Simulation summary

- B2 Mg1 Ni2 O6 (Pnnm): r²SCAN+U calculated min. direct gap 4.18 eV